Computed values

amorphous Al2O3 with 7.2 OH per nm², reaction InMe3 → InC2H6* + CH3* (InMe3 = trimethylindium), 1.11 nm² cell, gas at 10 Pa
functional: transition-state theory on ωB97M-V//r2SCAN+rVV10
remark: r2SCAN+rVV10 missed its lab check on sticking probabilities; includes a surface proton's move; one patch of a glass that a learned potential made; the product can fall back, so it assumes a further step that takes 1 s; the slab has a lower form
log10 of the net rate per site in s⁻¹, ignoring competing reactions (150 °C): 0.5
log10 of the net rate per site in s⁻¹, ignoring competing reactions (250 °C): -1.8
log10 of the net rate per site in s⁻¹, ignoring competing reactions (350 °C): -4.0
log10 of the net rate per site in s⁻¹, ignoring competing reactions (450 °C): -5.5